Calculated properties

crystal	system	functional	remark	E_pot relative to the resting slab plus the isolated projectile [eV]
bare Pt(111)	one impact of a neutral 4 eV Xe atom, incident at 45° from the normal, on a line that passes 1.69 Å from Pt at the top and 0.41 Å from Pt at the top, slab at 0 K, at the moment of the greatest force on the projectile	PBEsol on r2SCAN geometries	not checked against measurements; one trajectory, not a mean	1.01